Simulation summary

We ran B2GP-PLYP-D3(BJ)//ωB97X-D3(BJ) on the gas-phase dissociative electron attachment e⁻ + TaH2Cl2 → TaH2Cl + Cl⁻ (remark: not checked against measurements) and found that its thermochemical threshold energy at 0 K is 1.58 eV.

We ran LDA on r²SCAN+rVV10 geometries on an O-site vacancy at the (100)-plane 180° domain wall in Pca2₁ orthorhombic Hf0.5Zr0.5O2 (with the tetragonal pattern reversed and the polar layers in register, cations ordered in planes that alternate along c, charge 0, defect at (0.25, 0.75, 0.25) of the non-polar parent's cell, 3-fold O site, one defect per 51 Å² of wall) (remark: not checked against measurements; the two domains differ here, though by symmetry they shouldn't; the wall doesn't stay at some places; the wall slides freely from some places) and found that its binding energy to the wall (positive if they attract) is 0.259 eV.

When B at the Zn position in B4 zinc(II) oxide is calculated with DFT-HSE06 (remark: a further charge may be stable; this method missed its lab check), the highest stable charge is 1 e and the lowest stable charge is 0.00 e.

When a Si atom (in C4H12NSi; bonded to 2 H and N, and to O of the surface) of reacted SiH2(NHtBu)2 (split into C4H12NSi (on Hf and O) and C4H10N (on Hf)) on bare m-HfO2(-111) surface (coverage 0.76 per nm²) is calculated with r²SCAN+rVV10 (remark: other products may be lower), the bond length Si-H is 1.48 Å, the bond length Si-N is 1.77 Å, the bond length Si-O (to the surface) is 1.61 Å and the height above the adsorbate-free surface's top heavy atom is 1.6 Å.

We ran HISS on interstitial H near the interface of amorphous HfO2 on amorphous SiO2 (4.0 Å into the amorphous HfO2 from interface 2, bonded to 1 O at charge +1, bonded to 3 Hf at charge -1, Fermi level at the VBM of amorphous HfO2, against H2 molecules) (remark: one site in one model; its depth differs with its charge; not checked against measurements) and found that its formation energy (charge -1) is 5.32 eV.

When an O atom (bonded to 1 In and 3 Zn; 3.34 Å from the defect) at an O vacancy holding one H (charge +1; as H on metal; the missing O was bonded to 2 Ga and 1 Zn; nearest metals Ga at 1.8 Å, Ga at 1.9 Å, Zn at 2.6 Å, Zn at 3.0 Å and Zn at 3.2 Å) in low-density a-InGaZnO4 model with ρ = 5.24 g·cm⁻³ is calculated with LAK on r²SCAN geometries (remark: such values missed their lab check; a learned potential made the glass), the quadrupole coupling C_Q of ¹⁷O is -1.79 MHz.

When the reaction cyclo[CH2CH2CH2CHCHCH]* → chd* + H* on Al-terminated γ-TiAl(110) (chd: 1,3-cyclohexadiene) is calculated with harmonic transition-state theory on r²SCAN+rVV10//rev-vdW-DF2 (remark: the same calculation in rev-vdW-DF2 missed its lab check on barriers; the slab's lower magnetic state isn't used), the log10 of the forward rate constant in s⁻¹ (200 °C) is 3.7, the log10 of the forward rate constant in s⁻¹ (300 °C) is 5.4, the log10 of the forward rate constant in s⁻¹ (400 °C) is 6.6 and the log10 of the backward rate constant in s⁻¹ (300 °C, per site at unit coverages) is 5.4.

We ran r²SCAN+rVV10//rev-vdW-DF2 on adsorbed CCHC on Ni(111) (remark: the same calculation in rev-vdW-DF2 missed its lab check) and found that its formation energy (against CH4(g) and H2(g)) is 4.84 eV.

When strontium-doped ZrO2 in the polar Pca2_1 phase, Sr on 3.12% of cation sites with compensating V_O on 1.56% of O sites ((001) film at -2% biaxial strain, one quasi-random Zr31SrO63 cell, uniform polarization reversal through the tetragonal structure) is calculated with DFT-PBEsol (remark: not checked against measurements), the switching barrier is 36.7 meV per formula unit, the energy of the reversed state relative to the start, with the dopants left in place is 28.5 meV per formula unit and the spontaneous polarization (half the charge switched along c) is 53.1 μC/cm².

We ran rev-vdW-DF2//r²SCAN+rVV10 on the reaction IrCl2(PMe3)2* → IrCl2(PMe3)2(g) at the added Ir atom (originally bonded to 3 Ir) on Ir(111) with an adatom (1.59 nm² cell) (remark: not checked against measurements; a state may be metastable) and found that its desorption energy of the etch product is 4.07 eV.

When the gas-phase ion-pair formation e⁻ + mmp → Me2CO⁺ + CH2OMe⁻ (rearranged) + e⁻ (parent molecule: 1-methoxy-2-methyl-2-propoxyl radical) is calculated with ωB97M-V//ωB97X-D3(BJ) (remark: not checked against measurements), the thermochemical threshold energy at 0 K is 7.74 eV.

We ran DFT-PBEsol on Fe at the B position in zinc-blende boron monoarsenide (charge +1) (remark: from a small supercell, whose images affect the defect strongly) and found that its distance from Fe to As (the 4 nearest As) is 2.20 Å and its stretching force constant between Fe and As (the 4 nearest As) is 12.9 eV/Å².

When α-cristobalite SiO2(101) with 4.9 Si-CH3 per nm² and adsorbed XeF2 (coverage 0.61 per nm², intact) is calculated with HSE06-D3//r²SCAN+rVV10 (remark: not checked against measurements; at best metastable, as a reacted form is lower in r2SCAN+rVV10), the adsorption energy (negative if bound) is -0.29 eV.

When an F atom (in C5H6F3O2; bonded to C; one of 3 alike) of reacted trifluoroacetylacetone (enol) (turned into C5H6F3O2 (with H from the slab, on Si)) on Si(100)-(2×1), with one H on each dimer atom (coverage 0.85 per nm²) is calculated with r²SCAN ΔSCF on r²SCAN+rVV10 geometries (remark: not checked against measurements; other products may be lower), the core-level F 1s binding-energy shift (relative to F bonded to C in gaseous Htfac) is -1.67 eV, the initial-state part of the F 1s shift (relative to F bonded to C in gaseous Htfac) is -0.11 eV and the final-state (screening) part of the F 1s shift (relative to F bonded to C in gaseous Htfac) is -1.56 eV.

We ran DFT-r2SCAN on the amorphous Al2O3/bixbyite In2O3(001) interface with one nearby In atom replaced by Ti (3.7 Å into the bixbyite In2O3 from interface 1) (remark: one site in one model; shallow levels aren't counted) and found that its stable charge across the gap of bixbyite In2O3 is 1 e.

When an isolated neutral Rh–Re atom pair (lowest electronic state found, relative to the separate atoms) is calculated with scalar-relativistic PBE0 (remark: not checked against measurements), the interaction energy (0.4 Å apart) is 7619.4 eV, the interaction energy (0.45 Å apart) is 5277.8 eV, the interaction energy (0.5 Å apart) is 3725.3 eV, the interaction energy (0.6 Å apart) is 2002.4 eV, the interaction energy (0.7 Å apart) is 1143.8 eV and the interaction energy (0.8 Å apart) is 664.6 eV.